First-principles data

formula, system, functional, smallest iodine–fluorine internuclear separation (central atom to ligand) [angstrom], longest center-to-ligand I–F distance [angstrom], minimum bond angle θ(F–I–F) [degrees], widest F–I–F angle [degrees]
gaseous IF3, name: iodine trifluoride, ωB97X-D3(BJ), 1.858, 1.933, 84, 167